Calculated properties

formula & case & functional & remark & result \\
\hline
CCC* dissociation into C2* and C* on Ru(10$\bar{1}$5) & - & rev-vdW-DF2 & not checked against measurements & surface reaction energy ΔE, each adsorbate in its own cell -0.92 eV \\
4H-SiC (P63mc) doped with indium to 1.0×10²¹ cm⁻³ (2.08% of the carbon sites) & neutral dopants periodically arranged on hexagonal sites (4 Si neighbors, symmetry 3m), undoped lattice constants from r2SCAN, SOC omitted & TASK on r2SCAN geometries & not checked against measurements; another form is close in energy, and other methods may prefer it & mag. moment/dopant 1 μ_B; local magnetic moment of In 0.27 μ_B; magnetic moment on the neighbours of In 0.19 μ_B \\
symmetric Σ33 (441) [1$\bar{1}$0] tilt boundary in bcc tungsten & - & DFT (r2SCAN) & not checked against measurements & W$_{sep}$ referenced to bulk-cut surfaces after relaxation 4.93 J m-2; work of separation of the perfect crystal along the grain boundary planes 7.54 J m-2 \\
the aqueous cleavage of the In-As bond of In(OH)2(H2O)-AsH2 (a cluster model of InAs) by H2SO4 & 3 further explicit waters, etchant at 1 mol/L, its parts already together, a path on which the metal first binds the new group & LC-ωPBE-D3(BJ)/SMD//B3LYP-D4 & this method missed its lab check; no saddle was found, so a constrained structure stands in for it; includes the metal's uptake of water; the metal may hold too few waters & ΔG‡ of TS4 (In–As bond scission) measured from the separated reactants at 25 °C -18.0 kJ mol⁻¹ \\
F⁻ + WF$_{2}$Cl⁺ ion-pair channel of gas-phase WF$_{3}$Cl under electron impact & - & B2GP-PLYP-D3(BJ)//ωB97X-D3(BJ) & not checked against measurements; a ground state's spin is unsure & thermochemical onset at 0 K 10.15 eV \\
HNMe2 adsorbed on Si(100)-(2×1), with one Cl on each dimer atom & non-dissociative adsorption, θ = 0.85 nm⁻² & r2SCAN+rVV10 & - & surface deformation energy 0.00 eV; deformation energy of the adsorbate 0.00 eV; ΔE$_{int}$ of the deformed adsorbate and slab -0.27 eV; dispersion component of the adsorption energy from the nonlocal correlation functional -0.16 eV \\
Rh(acac)(cod) adsorbed on Rh(111) precovered with 3.8 NH per nm² & 1.57 nm² cell, acac: acetylacetonate, cod: 1,5-cyclooctadiene & optB88-vdW//rev-vdW-DF2 & the same calculation in rev-vdW-DF2 missed its lab check on clean surfaces & adsorption energy E$_{ads}$ (negative = bound) -2.03 eV; ΔΔE_ads vs. clean surface (positive = weaker binding) 0.71 eV \\
MoO(OH)_ads → MoO$_{2}$_ads + H_ads on silicon-terminated Mo$_{3}$Si(110) & - & RPBE//rev-vdW-DF2 & - & E$_{a}$ from the adsorbed reactant 1.04 eV \\